{"formula": "Hf1 Sn1 Zr1", "sg": "P4/nmm", "case": "(001) facet, 7.9 Å film", "xc": "GGA-PBEsol", "surface energy [J/m2]": 1.25}
{"formula": "Ni2 Te1 Y2", "sg": "P-6m2", "case": "(11-20) facet, 6.0 Å film", "xc": "HSE", "remark": "doubtful: it includes the strain energy of another functional's geometry", "surface energy [J/m2]": 1.07}
{"formula": "Ba6 Pd2 Zn1", "sg": "P-31m", "case": "(11-20) facet, 11.8 Å film", "xc": "MACE-MPA-0 (machine-learned potential)", "surface energy [J/m2]": 0.32}
{"formula": "Hf2VZn", "sg": "P4/mmm", "case": "(110) surface, 11.6 Å film", "xc": "r²SCAN", "surface energy [J/m2]": 2.03}
{"formula": "O2 Y1", "sg": "C2/m", "case": "(010) facet, 5.6 Å film", "xc": "LAK", "remark": "doubtful: it includes the strain energy of another functional's geometry", "surface energy [J/m2]": 1.60}
{"formula": "Mo1 Ta2 Ti1", "sg": "Immm", "case": "(010) facet, 6.9 Å film", "xc": "r²SCAN", "surface energy [J/m2]": 2.46}
{"formula": "NaBeP", "sg": "P-6m2", "case": "(11-20) surface, 20.1 Å film", "xc": "SCAN", "remark": "doubtful: it includes the strain energy of another functional's geometry", "surface energy [J/m2]": 1.00}
{"formula": "AuSn4Sb3", "sg": "Pmn21", "case": "(010) surface, 8.0 Å film", "xc": "r²SCAN", "surface energy [J/m2]": 0.35}
{"formula": "Nb3 Ti3 Zr1", "sg": "P21/m", "case": "(001) facet, 14.6 Å film", "xc": "MACE-MPA-0 (machine-learned potential)", "surface energy [J/m2]": 1.93}
{"formula": "Ca3 Pd1", "sg": "Pnma", "case": "(010) facet, 9.6 Å film", "xc": "MACE-MPA-0 (machine-learned potential)", "surface energy [J/m2]": 0.41}
{"formula": "MgC2 (magnesium acetylide)", "sg": "P42/mnm", "case": "(100) facet, 15.7 Å film", "xc": "r2SCAN+rVV10", "surface energy [J/m2]": 1.29}
{"formula": "Mg1 Ti2 Zr3", "sg": "P4/mmm", "case": "(110) facet, 4.3 Å film", "xc": "SevenNet-l3i5 (machine-learned potential)", "surface energy [J/m2]": 1.08}
{"formula": "Bi1 La1 Ni1", "sg": "F-43m", "case": "(110) facet, 11.7 Å film", "xc": "HSE", "remark": "doubtful: it includes the strain energy of another functional's geometry", "surface energy [J/m2]": 0.95}
{"formula": "C49 titanium disilicide", "sg": "Cmcm", "case": "(110) facet, 17.0 Å film", "xc": "r²SCAN", "surface energy [J/m2]": 1.95}
{"formula": "Mg2RhAu", "sg": "P4/mmm", "case": "(110) surface, 6.9 Å film", "xc": "MS-B86bl", "remark": "doubtful: it includes the strain energy of another functional's geometry", "surface energy [J/m2]": 1.29}
{"formula": "ordered Mg0.4Cd0.6S0.2Se0.8", "sg": "R3m", "case": "(11-20) facet, 8.4 Å film", "xc": "GGA-PBEsol", "surface energy [J/m2]": 0.40}
{"formula": "Ag2 Ga1 In1 Sr1", "sg": "Imm2", "case": "(010) facet, 8.9 Å film", "xc": "PET-OMat-S (machine-learned potential)", "surface energy [J/m2]": 0.64}
{"formula": "WInO4", "sg": "Cmmm", "case": "(010) surface, 3.5 Å film", "xc": "r2SCAN+rVV10", "surface energy [J/m2]": 1.04}
{"formula": "pyroxene SrCoGe2O6", "case": "(001) facet, 5.3 Å film", "xc": "GGA-PBEsol", "surface energy [J/m2]": 0.94}
{"formula": "ordered Sn0.25Ge0.75S0.5Se0.5", "sg": "R3m", "case": "(11-20) facet, 7.8 Å film", "xc": "GGA-PBEsol", "surface energy [J/m2]": 0.28}
{"formula": "Ba2 O6 Pr1 Sb1", "sg": "R-3", "case": "(10-10) facet, 3.5 Å film", "xc": "r²SCAN", "surface energy [J/m2]": 1.02}
{"formula": "ordered Cd0.8Zn0.2Te", "sg": "I-4", "case": "(100) facet, 15.2 Å film", "xc": "LDA", "remark": "doubtful: it includes the strain energy of another functional's geometry", "surface energy [J/m2]": 0.60}
{"formula": "Ca1 Mg2 S3", "sg": "Immm", "case": "(010) facet, 5.4 Å film", "xc": "HSE", "surface energy [J/m2]": 0.35}
{"formula": "ordered In0.4Al0.6P0.8Sb0.2", "sg": "Cm", "case": "(010) facet, 4.1 Å film", "xc": "HISS", "remark": "doubtful: it includes the strain energy of another functional's geometry", "surface energy [J/m2]": 0.63}
{"formula": "CsRb4F5", "sg": "C2/m", "case": "(010) surface, 8.0 Å film", "xc": "HSE", "surface energy [J/m2]": 0.30}
{"formula": "As1 Ru5 Ta2", "sg": "Pbam", "case": "(100) facet, 5.4 Å film", "xc": "r2SCAN+D3(BJ)-ATM", "surface energy [J/m2]": 2.93}
{"formula": "Mg3 Rh2 Zn4", "sg": "C2/m", "case": "(100) facet, 8.3 Å film", "xc": "GGA-PBEsol", "surface energy [J/m2]": 1.55}
{"formula": "MgAl2B6", "sg": "P6/mmm", "case": "(10-10) surface, 18.2 Å film", "xc": "MS-B86bl", "remark": "doubtful: it includes the strain energy of another functional's geometry", "surface energy [J/m2]": 2.73}
{"formula": "CaLaInGa", "sg": "F-43m", "case": "(110) surface, 10.7 Å film", "xc": "r²SCAN", "surface energy [J/m2]": 0.75}
{"formula": "Br1 Cl1 H1 Na1", "sg": "Cm", "case": "(010) facet, 4.4 Å film", "xc": "GGA-PBEsol", "surface energy [J/m2]": 0.11}
{"formula": "Ir1 Mg1 P1", "sg": "Pnma", "case": "(100) facet, 12.7 Å film", "xc": "r2SCAN+SOC", "remark": "doubtful: it includes the strain energy of another functional's geometry", "surface energy [J/m2]": 1.33}
{"formula": "Ag1 Au1 Sc1", "sg": "P4/nmm", "case": "(100) facet, 3.5 Å film", "xc": "r²SCAN", "surface energy [J/m2]": 1.42}